First-principles data

c-silicon, pair made of a substitutional gold atom and iron at an interstitial site, charge -1, spin 2, about Cs symmetry, nucleus: Au with 4 Si at 2.32 to 2.44 Å and 1 Fe at 2.53 Å, part of the defect, 2.53 Å from the atom with the most spin
functional: hybrid DFT (HSE06)
remark: transition-metal guests' couplings missed their lab check; the ground state is unsure
isotropic ¹⁹⁷Au hyperfine coupling a: -1.92 MHz
axial ¹⁹⁷Au hyperfine coupling b (A∥ = a + 2b): 2.48 MHz